First-principles data

- substrate-free HfO₂ film 5 cation layers thick, cut parallel to the (010) plane of the antipolar Pbca crystal, orientation given in the axes of a 10.0 × 5.2 × 5.0 Å cell, both faces clean: LDA on r2SCAN+rVV10 geometries (remark: not checked against measurements; it may have no barrier to the lower form; only metastable) γ_surf (mean of both faces) 2.04 J/m^2, energy with respect to the bulk monoclinic (P21/c) phase 668.9 meV per cation, magnitude of the vacuum potential step across the slab 0.00 eV